Simulation summary

When KNaLi2Te2 (Pccm) (2 + 2 superlattice) is calculated with PBEsol, the average nearest-neighbor distance around Na (CN = 9) is 3.381 angstrom.